Calculated properties

* hexagonal boron nitride, Mg_B–B_N center, at the measured lattice, charge +3, atom: B with 3 N at 1.47 to 1.55 Å, part of the defect: PBEsol ΔSCF on r2SCAN geometries (remark: such values missed their lab check, which had only other elements; less sure, as charge may have moved towards the hole) B 1s core-level binding energy shift from the defect-free crystal 4.30 eV
* AlN(0001) with 0.75 F per top-layer Al atom, B atom (bonded to 3 Cl, and to F of the surface) of intact adsorbed BCl3, coverage = 1.00/nm2: r2SCAN ΔSCF on r2SCAN+rVV10 geometries (remark: not checked against measurements; the slab has an unscreened polarization field; a bond of the surface opens) B 1s core-level shift with respect to B bound to 3 Cl atoms in gaseous BCl3 0.48 eV, B 1s CLS in the initial-state approximation, relative to B bonded to 3 Cl in an isolated BCl3 molecule 1.71 eV, final-state term of ΔBE(B 1s) vs. gas-phase BCl3 (reference B bonded to 3 Cl) -1.23 eV